Simulation summary

PdAuNiSn₂ (P3m1) by optB88-vdW → density of states within about 0.2 eV of the Fermi level 0.422 states/eV per atom
Ti₄MoAl₃ (P4/mmm) by BEEF-vdW → density of states within about 0.2 eV of the Fermi level 0.789 states/eV per atom